Calculated properties

AbbA–CaaC–AccA–CaaC-stacked 4L GaSe, site letters run upward through the stack, cations lowercase and anions uppercase
functional: optB86b-vdW
remark: not checked against measurements
Ev vs. top-surface vacuum level: -5.405 eV
E_CBM − E_vac (top side): -4.277 eV

GaS(1L)/Ga2Te3(1L) stack (polar Ga2Te3, α-In2Se3 prototype), 2×2 GaS on the tetrahedral side of a √3×√3 polar layer strained to match, 30° twist, P toward GaS
functional: optB86b-vdW
remark: not checked against measurements
Ev vs. top-surface vacuum level: -4.602 eV
E_CBM − E_vac (top side): -4.381 eV

a bilayer of α-In2Se3-type In2S3 (fourfold side up) on α-In2Se3-type In2S3 (fourfold side down) in AbBcA BaCcB stacking, under a vertical pressure of 8 GPa, sites lettered from the bottom, anions in capitals
functional: HSE06 on r2SCAN+rVV10 geometries
remark: not checked against measurements; a layer's own planes slip at some shifts, so it may keep its form only by symmetry
VBM relative to the vacuum level above (at 0.39 of the way from Γ to K): -5.305 eV
fraction of the VBM state localized on layer 1 from the bottom: 49 %
fraction of the VBM state localized on layer 2 from the bottom: 51 %
Γ-point CB edge position vs. top vacuum level: -3.943 eV
layer-projected weight of the conduction band minimum (CBM) on layer 1 from the bottom: 56 %
layer-projected weight of the conduction band minimum (CBM) on layer 2 from the bottom: 44 %

SnSSe on SnS2 with the Se plane at the interface (Se-Sn-S upward), AbC AbC stacking, stacking listed bottom to top, anions in uppercase, layers strained to a common in-plane lattice constant
functional: rev-vdW-DF2 with spin-orbit coupling
remark: not checked against measurements
valence band maximum at the Γ point with respect to the top-surface vacuum level: -6.250 eV
fraction of the VBM state localized on layer 1 from the bottom: 0.00 %
fraction of the VBM state localized on layer 2 from the bottom: 100 %
conduction band minimum at M relative to the top vacuum level: -5.717 eV
layer-projected weight of the conduction band minimum (CBM) on layer 1 from the bottom: 76 %
layer-projected weight of the conduction band minimum (CBM) on layer 2 from the bottom: 24 %

AbC BaC-stacked antiparallel heterobilayer of MgCl2 on PtSe2, stacking listed bottom to top, anions in uppercase, layers strained to a common in-plane lattice constant
functional: DFT (LDA)
remark: not checked against measurements
Ev vs. top-surface vacuum level: -5.633 eV
E_CBM − E_vac (top side): -4.295 eV

ZrS2-supported PtSSe layer (S-Pt-Se bottom to top) in AbC BcA registry, stacking listed bottom to top, anions in uppercase, layers strained to a common in-plane lattice constant
functional: optB86b-vdW
remark: not checked against measurements
Ev vs. top-surface vacuum level: -5.553 eV
E_CBM − E_vac (top side): -4.762 eV

α-In2Se3-like Al2Te3 homobilayer in AcBbA BcCaB registry (bottom layer tetrahedral side up, top layer tetrahedral side down), site letters run upward through the stack, cations lowercase and anions uppercase
functional: rev-vdW-DF2 with spin-orbit coupling
remark: not checked against measurements
valence band maximum at the Γ point with respect to the top-surface vacuum level: -5.640 eV
fraction of the VBM state localized on layer 1 from the bottom: 0.00 %
fraction of the VBM state localized on layer 2 from the bottom: 100 %
lowest conduction-band energy referred to the vacuum above (at 0.91 of the way from the zone centre to M): -4.938 eV
layer-projected weight of the conduction band minimum (CBM) on layer 1 from the bottom: 76 %
layer-projected weight of the conduction band minimum (CBM) on layer 2 from the bottom: 24 %

AbbA CbbC stacking of GaSe-type Ga2SSe (Se-Ga-Ga-S from the bottom) on GaSe-type Ga2SSe (S-Ga-Ga-Se from the bottom), site letters run upward through the stack, cations lowercase and anions uppercase
functional: HSE06 on r2SCAN+rVV10 geometries
remark: not checked against measurements
VBM relative to the vacuum level above (at 0.17 of the way from Γ to K): -6.336 eV
fraction of the VBM state localized on layer 1 from the bottom: 50 %
fraction of the VBM state localized on layer 2 from the bottom: 50 %
conduction band minimum at M relative to the top vacuum level: -3.678 eV
layer-projected weight of the conduction band minimum (CBM) on layer 1 from the bottom: 50 %
layer-projected weight of the conduction band minimum (CBM) on layer 2 from the bottom: 50 %

HfSe2(1L)/Al2Se3(1L) stack (polar Al2Se3, α-In2Se3 prototype), 1×1 overlayer on a 1×1 polar substrate strained to fit, tetrahedral side up, substrate P↑ (toward HfSe2)
functional: r2SCAN+rVV10
remark: not checked against measurements; rough, as the gap is nearly or fully closed
valence band maximum at 0.24 of the way from Γ to M relative to the upper vacuum level: -5.006 eV
fraction of the VBM state localized on layer 1 from the bottom: 100 %
fraction of the VBM state localized on layer 2 from the bottom: 0.00 %
conduction band minimum at M relative to the top vacuum level: -4.982 eV
layer-projected weight of the conduction band minimum (CBM) on layer 1 from the bottom: 1 %
layer-projected weight of the conduction band minimum (CBM) on layer 2 from the bottom: 99 %

bilayer of WSiGeN4 (N-Ge-N-W-N-Si-N from the bottom) on MoSi2N4 in AbBcBbA CbBaBbC stacking, stacking listed bottom to top, anions in uppercase, layers strained to a common in-plane lattice constant
functional: rev-vdW-DF2 with spin-orbit coupling
remark: not checked against measurements
valence band maximum at the Γ point with respect to the top-surface vacuum level: -4.954 eV
fraction of the VBM state localized on layer 1 from the bottom: 96 %
fraction of the VBM state localized on layer 2 from the bottom: 4 %
EC(K) − E_vac,top: -3.439 eV
layer-projected weight of the conduction band minimum (CBM) on layer 1 from the bottom: 0.00 %
layer-projected weight of the conduction band minimum (CBM) on layer 2 from the bottom: 100 %

bilayer of CdI2-type ZnBr2 on ZrSe2 in parallel AbC BcA stacking (sites lettered from the bottom), stacking listed bottom to top, anions in uppercase, layers strained to a common in-plane lattice constant
functional: r2SCAN+rVV10
remark: not checked against measurements
valence band maximum at the Γ point with respect to the top-surface vacuum level: -5.868 eV
fraction of the VBM state localized on layer 1 from the bottom: 100 %
fraction of the VBM state localized on layer 2 from the bottom: 0.00 %
conduction band minimum at M relative to the top vacuum level: -5.134 eV
layer-projected weight of the conduction band minimum (CBM) on layer 1 from the bottom: 100 %
layer-projected weight of the conduction band minimum (CBM) on layer 2 from the bottom: 0.00 %

bilayer of boron phosphide on MoSSe (Se-Mo-S from the bottom) in AbA Cb stacking, stacking listed bottom to top, anions in uppercase, layers strained to a common in-plane lattice constant
functional: optB86b-vdW
remark: not checked against measurements
Ev vs. top-surface vacuum level: -5.356 eV
E_CBM − E_vac (top side): -4.388 eV

α-In2Se3-type Ga2O3 monolayer, relaxed from a polar starting structure with the fourfold-coordinated metal at the bottom and the sixfold-coordinated one on top
functional: HSE06 on r2SCAN+rVV10 geometries
remark: not checked against measurements
valence band edge Ev(K) relative to the vacuum above the top surface: -9.841 eV
Γ-point CB edge position vs. top vacuum level: -6.861 eV

an antiparallel bilayer of GaSe-type InS in AbbA CbbC stacking, sites lettered from the bottom, anions in capitals
functional: rev-vdW-DF2 with spin-orbit coupling
remark: not checked against measurements
VBM relative to the vacuum level above (at 0.19 of the way from Γ to K): -6.279 eV
fraction of the VBM state localized on layer 1 from the bottom: 50 %
fraction of the VBM state localized on layer 2 from the bottom: 50 %
Γ-point CB edge position vs. top vacuum level: -5.026 eV
layer-projected weight of the conduction band minimum (CBM) on layer 1 from the bottom: 50 %
layer-projected weight of the conduction band minimum (CBM) on layer 2 from the bottom: 50 %

double-layer MoSSe with AbA BcB stacking order and S-terminated outer surfaces (planes S, Mo, Se, Se, Mo, S), εxx = εyy = -4%, atomic planes listed from the bottom, A/B/C for anions and a/b/c for cations
functional: rev-vdW-DF2 with spin-orbit coupling
remark: not checked against measurements
valence band edge Ev(K) relative to the vacuum above the top surface: -6.025 eV
fraction of the VBM state localized on layer 1 from the bottom: 1 %
fraction of the VBM state localized on layer 2 from the bottom: 99 %
CBM at 0.56 of Γ→K vs. vacuum (top surface): -4.877 eV
layer-projected weight of the conduction band minimum (CBM) on layer 1 from the bottom: 54 %
layer-projected weight of the conduction band minimum (CBM) on layer 2 from the bottom: 46 %

a bilayer of PtSSe (Se-Pt-S from the bottom) on H-MoTe2 in AbA CbA stacking, sites lettered from the bottom, anions in capitals, strained to a common lattice
functional: rev-vdW-DF2 with spin-orbit coupling
remark: not checked against measurements
valence band edge Ev(K) relative to the vacuum above the top surface: -5.913 eV
fraction of the VBM state localized on layer 1 from the bottom: 98 %
fraction of the VBM state localized on layer 2 from the bottom: 2 %
CBM at 0.73 of Γ→K vs. vacuum (top surface): -5.095 eV
layer-projected weight of the conduction band minimum (CBM) on layer 1 from the bottom: 18 %
layer-projected weight of the conduction band minimum (CBM) on layer 2 from the bottom: 82 %